{"formula": "monoclinic La2PdRh", "sg": "Pm", "xc": "LAK", "remark": "doubtful: it includes the strain energy of another functional's geometry", "ΔH_mix relative to LaRh (Cmcm) and LaPd (Cmcm) [meV per atom]": -14.03}